Compound & Space group & System & Functional & Remark & Substitution energy [eV] \\
\hline
ScTaGa & No. 129 & Sn atom occupying a Ga lattice site (SnGa), 1 out of 8 & hybrid DFT (HSE06) & - & -0.01 \\
In$_{3}$Ga$_{2}$AlN$_{6}$ & No. 146 & Pb atom occupying a Ga lattice site (PbGa) (site 1 of 2), 1 out of 4 & PBEsol+D3(BJ) & doubtful: it includes the strain energy of another functional's geometry & 2.73 \\
tribarium silicate & No. 140 & Rh atom occupying a Si lattice site (RhSi), 1 out of 4 & r²SCAN+rVV10 & - & 9.43 \\
pentatitanium trisilicide & No. 193 & Ru atom occupying a Ti lattice site (RuTi) (15-fold site), 1 out of 20 & optB86b-vdW & doubtful: it includes the strain energy of another functional's geometry & 0.67 \\
Ta3B4 & Immm & Sr substituting for Ta (7-fold site), 1 in 15 & SevenNet-0 (machine-learned potential) & - & 4.01 \\
Ca2MgSe3 & Immm & As substituting for Se (site 2 of 2), 1 in 15 & DFT (PBEsol) & - & 2.85 \\
HfRhCuZn & No. 216 & Nb atom occupying a Hf lattice site (NbHf), 1 out of 8 & r²SCAN+D3(BJ)+SOC & doubtful: it includes the strain energy of another functional's geometry & 0.94 \\
tantalum diboride & No. 164 & Ga atom occupying a Ta lattice site (GaTa), 1 out of 18 & MACE-MPA-0 (machine-learned potential) & - & 3.77 \\
Ca$_{2}$Ir$_{5}$B$_{4}$ & No. 69 & Ni atom occupying an Ir lattice site (NiIr) (site 3 of 3), 1 out of 15 & PET-OMat-S (machine-learned potential) & - & 0.83 \\
Ti2Cr2GaS8 & Imm2 & Se substituting for S (next to 2 Cr, 1 Ga and 1 Ti), 1 in 16 & MS0 & doubtful: it includes the strain energy of another functional's geometry & 0.38 \\
LaHf$_{2}$Pd$_{9}$ & No. 123 & Pt atom occupying a Pd lattice site (PtPd) (site 1 of 4), 1 out of 18 & hybrid DFT (HSE06) & doubtful: it includes the strain energy of another functional's geometry & -0.09 \\
NbPd$_{12}$Sn$_{3}$ & No. 123 & Sb atom occupying a Sn lattice site (SbSn) (site 2 of 2), 1 out of 6 & DFT (r2SCAN) & - & 0.63 \\
spinel zinc gallate & No. 227 & Rh atom occupying a Zn lattice site (RhZn), 1 out of 4 & DFT (PBEsol) & - & 4.65 \\
cubic hafnium(IV) nitride & No. 220 & Cr atom occupying a Hf lattice site (CrHf), 1 out of 12 & DFT (PBEsol) & - & 4.53 \\
SnGe$_{11}$ & No. 146 & As atom occupying a Ge lattice site (AsGe) (site 2 of 7), 1 out of 44 & DFT-LDA & doubtful: it includes the strain energy of another functional's geometry & 0.52 \\
θ-tantalum nitride & No. 187 & Ni atom occupying a Ta lattice site (NiTa), 1 out of 18 & hybrid DFT (HSE06) & - & 4.02 \\
La$_{6}$RuIr$_{2}$Rh & No. 146 & Hf atom occupying a La lattice site (HfLa) (site 2 of 2), 1 out of 18 & r²SCAN+SOC & doubtful: it includes the strain energy of another functional's geometry & 0.48 \\
SrB2PtO6 & R-3 & B-site Zn, 1 in 8 & hybrid DFT (HSE06) & - & 5.96 \\
CuAlSTe & No. 9 & I atom occupying a Te lattice site (ITe), 1 out of 10 & MS0 & doubtful: it includes the strain energy of another functional's geometry & 2.06 \\
Sn$_{2}$S$_{3}$Te & No. 156 & Br atom occupying a S lattice site (BrS) (site 3 of 6), 1 out of 18 & mBEEF & doubtful: it includes the strain energy of another functional's geometry & 0.03 \\
A15 Ti$_{3}$Ir & - & Pd atom occupying a Ti lattice site (PdTi), 1 out of 24 & DFT (r2SCAN) & - & -0.67 \\
LiCa$_{2}$NSe & No. 123 & C atom occupying a N lattice site (CN), 1 out of 8 & MACE-MPA-0+D3(BJ) (machine-learned potential) & - & 3.42 \\
zirconium disilicide & No. 15 & In atom occupying a Zr lattice site (InZr), 1 out of 10 & r²SCAN+SOC & doubtful: it includes the strain energy of another functional's geometry & 5.11 \\
Sc$_{2}$MnGe$_{2}$ & No. 127 & Mo atom occupying a Mn lattice site (MoMn), 1 out of 6 & DFT (PBEsol) & not the ground state & 0.11 \\
americium antimonide (AmSb) & R-3m & Zr-on-Am substitution, 1 in 14 & DFT (PBEsol) & - & -0.04 \\
NpCuPO & No. 129 & Y atom occupying a Np lattice site (YNp), 1 out of 8 & DFT-LDA & doubtful: it includes the strain energy of another functional's geometry & -1.76 \\
Pt$_{2}$Cu$_{3}$ & No. 84 & Au atom occupying a Pt lattice site (AuPt), 1 out of 12 & DFT (PBEsol) & - & 0.13 \\
RuPdGa$_{2}$ & No. 225 & Fe atom occupying a Ru lattice site (FeRu), 1 out of 8 & r²SCAN+rVV10 & - & 0.88 \\
Sc$_{5}$Pt$_{4}$Ga & No. 123 & Hg atom occupying a Ga lattice site (HgGa), 1 out of 4 & PET-MAD-S 1.6 (machine-learned potential) & - & 0.27 \\
Nb$_{5}$Se$_{4}$ & No. 87 & Re atom occupying a Nb lattice site (ReNb) (7-fold site), 1 out of 15 & WC & doubtful: it includes the strain energy of another functional's geometry & 2.42 \\
In$_{8}$P$_{4}$As$_{3}$Sb & No. 8 & Cd atom occupying an In lattice site (CdIn) (site 7 of 8), 1 out of 16 & DFT-LDA & doubtful: it includes the strain energy of another functional's geometry & 0.67 \\
Ca$_{2}$LaAl$_{9}$ & No. 166 & Sr atom occupying a Ca lattice site (SrCa), 1 out of 8 & r²SCAN+SOC & doubtful: it includes the strain energy of another functional's geometry & 0.28 \\